Calculated properties

SevenNet-l3i5 (machine-learned potential) predicts that ZnIn2HfO6 (space group P-6m2) has an elastic stiffness coefficient c<sub>44</sub> of 54.42 GPa.